Task: estimate the DFT (r2SCAN) result for the ReSi/ZrO2 interface (remark: a learned potential made the glass).
Answer: separated-electrode WF 4.72 eV and work of separation W_sep without relaxation 1.77 J/m^2

Task: estimate the r2SCAN+rVV10 result for the Au (111) (Fm-3m)/TiTc (111) (Pm-3m) interface.
Answer: work of interfacial separation 3.58 J/m^2, shortest film–substrate distance 2.62 Å and Φ(film) − Φ(substrate) 1.42 eV

Task: estimate the r2SCAN+rVV10 result for P63mc InN(11-20) on Pm-3m RbMnF3(100).
Answer: work of interfacial separation 1.63 J/m^2, shortest film–substrate distance 2.05 Å and interface dipole potential step ΔV 0.740 eV

Q: What does r2SCAN+rVV10 with HSE06 band edges give for Ge3N4 (10-10) (P31c)/KErTe2 (10-11) (R-3m) (remark: 4f levels left out)?
A: The valence band offset E_v(film) − E_v(substrate) is -0.989 eV and the conduction band offset E_c(film) − E_c(substrate) is 1.19 eV.

Task: estimate the r2SCAN+rVV10 with HSE06 band edges result for Ge (100) (Fd-3m)/Ba2SnO4 (001) (I4/mmm).
Answer: valence band offset E_v(film) − E_v(substrate) 3.93 eV and conduction band offset E_c(film) − E_c(substrate) 0.184 eV

Q: What does r2SCAN+rVV10 with HSE06 band edges give for SrSi6N8 (100) (Imm2) contacted by W (110) (Im-3m) (remark: this method failed a lab check: a barrier's change between two metals on one substrate)?
A: The electron barrier height is 1.63 eV and the hole barrier height is 2.81 eV.

Task: estimate the r2SCAN+rVV10 result for P-3m1 MgBe2N2(10-11) on F-43m InP(100).
Answer: work of interfacial separation 0.683 J/m^2, shortest film–substrate distance 2.36 Å and interface dipole potential step ΔV -1.05 eV

Task: estimate the DFT (r2SCAN) result for the (20-21) surface of Hf4GaC2 (P63/mmc).
Answer: surface energy 2.16 J/m^2

Task: estimate the r2SCAN+rVV10 result for Cd4Te3Se (Pmm2, orthorhombic).
Answer: V/N 33.0 Å³/atom

Q: What does r2SCAN+rVV10 give for I4/mmm Pt2Si(100) on 6H SiC(10-10)?
A: The shortest film–substrate distance is 1.91 Å.

Q: What does r2SCAN+rVV10 with HSE06 band edges give for BeO (10-10) (P63mc)/Bi2O2Te (103) (I4/mmm)?
A: The valence band offset E_v(film) − E_v(substrate) is -3.29 eV and the conduction band offset E_c(film) − E_c(substrate) is 6.10 eV.

Task: estimate the r2SCAN+rVV10 with HSE06 band edges result for a Pt (001) coating on HfO2 (210) (polar orthorhombic hafnia structure).
Answer: electron barrier height 3.65 eV
Experiment gives Pt on HfO2 a Schottky barrier for electrons of 3.3 eV (film, from band gap minus valence band offset, XPS).

Task: estimate the r2SCAN+rVV10 result for P4/nmm BaHCl(101) on C2/m CuNbO3(021).
Answer: work of interfacial separation 0.933 J/m^2, shortest film–substrate distance 1.60 Å and interface dipole potential step ΔV -0.726 eV

Task: estimate the r2SCAN+rVV10 result for the Al (111) (Fm-3m)/PbPo (100) (Fm-3m) interface.
Answer: shortest film–substrate distance 2.97 Å and interface dipole potential step ΔV 0.0315 eV

Q: What does DFT (r2SCAN) give for the BP (001)–Re interface?
A: The areal energy density of the interface is 1.72 J/m^2.

Task: estimate the r2SCAN+rVV10 with HSE06 band edges result for P4/nmm NaMgAs(101) on C2/m Ga2O3(100).
Answer: valence band offset E_v(film) − E_v(substrate) 3.65 eV and conduction band offset E_c(film) − E_c(substrate) 1.23 eV